First-principles data

formula	symmetry	case	theory	result
CrB-type vanadium monoboride	-	under biaxial strain of +1.5% in the (001) plane	DFT-PBEsol	DOS near EF (about ±0.2 eV) 0.323 states/eV per atom; mean Fermi velocity ⟨vF⟩ 3.775 10⁵ m/s
Pt3Se4Te2	-	two-dimensional crystal, isotropic in-plane strain of +1%	AM05	DOS near EF (about ±0.2 eV) 0.272 states/eV per atom; strain energy 2.092 meV atom⁻¹; average in-plane stress (tensile positive) 2.210 N/m
MnCo2NiB4	Pm	-	DFT (LDA)	DOS near EF (about ±0.2 eV) 0.506 states/eV per atom; DOS spin polarization near EF -3.42 %; highest spin moment of any atom 0.508 μB
BaZrGe2	Pmn21	+2% uniaxial strain along [010]	WC	DOS near EF (about ±0.2 eV) 0.596 states/eV per atom
Hf2Zr2CN3	R-3m	-1.5% biaxial strain in the (0001) plane	DFT-PBE	DOS near EF (about ±0.2 eV) 0.283 states/eV per atom; strain energy 8.457 meV atom⁻¹; mean in-plane stress σ∥ (positive = tensile) -7.528 GPa
TaNbW2	P2/m	+2% biaxial strain in the (001) plane, other dimensions held	DFT-PBE	DOS near EF (about ±0.2 eV) 0.734 states/eV per atom
HfSc3N4	Pm-3m	-	revPBE	DOS near EF (about ±0.2 eV) 0.150 states/eV per atom
TiMoS2Se2	-	sheet	DFT-PBEsol	DOS near EF (about ±0.2 eV) 0.498 states/eV per atom
La2CoCuSb4	P-4m2	under biaxial strain of -0.75% in the (001) plane	WC	DOS near EF (about ±0.2 eV) 0.682 states/eV per atom; DOS spin polarization near EF -33.83 %
Ni2Zn2SbAs	P4mm	ε_[001] = -0.5%, uniaxial	DFT-PBE	DOS near EF (about ±0.2 eV) 0.406 states/eV per atom
Fe2PdNi	P4/mmm	under biaxial strain of -1.5% in the (001) plane	DFT-PBEsol	DOS near EF (about ±0.2 eV) 0.616 states/eV per atom; DOS spin polarization near EF -43.46 %; highest spin moment of any atom 2.720 μB; strain energy 5.971 meV atom⁻¹; mean in-plane stress σ∥ (positive = tensile) -5.073 GPa
AgCuMn2Sb2	P-4m2	-	DFT (LDA)	DOS near EF (about ±0.2 eV) 0.609 states/eV per atom; highest spin moment of any atom 3.308 μB